Simulation summary

DFT-HSE06 run on ordered Hg0.75Zn0.25Te (100) (I-42m, tetragonal), 16.0 Å film finished: calculated electronic band gap = 1.36 eV
r²SCAN+D3(BJ)-ATM run on In5Zn2Zr4 (P2/m, monoclinic), Hg_Zn, 25% Hg finished: D(E) averaged from about 0.4 eV below to about 0.4 eV above E_F = 0.425 states/eV per atom
r²SCAN+D3(BJ) run on ScSiY (100) (I4/mmm, tetragonal), 8.3 Å film finished: surface formation energy = 1.59 J/m2
DFT-r2SCAN run on CuMg2Ni (110) (Fm-3m, cubic), 4.3 Å film finished: mean NN distance = 2.534 Å, film thickness (nucleus to nucleus) = 2.715 Å, smallest interatomic separation = 2.525 Å
DFT-r2SCAN run on Au5Cu4Ge (P4/mmm, tetragonal) finished: softest optical mode frequency at q = 0 (negative if unstable) = 24.58 cm-1
r²SCAN+D4 run on Bi2S2Se (R-3m), sheet, 1 layer finished: cleavage energy E_cl = 0.23 J/m2
DFT-HSE06 run on CaAu2GaAl (I-4m2), (100) surface, 4.1 Å film (remark: doubtful: it includes the strain energy of another functional's geometry) finished: surface formation energy = 1.05 J/m2
DFT-r2SCAN run on HfMg2Pt3 (10-10) (P-3m1, trigonal), 3.9 Å film (remark: doubtful) finished: D(E) averaged from about 0.2 eV below to about 0.2 eV above E_F = 0.231 states/eV per atom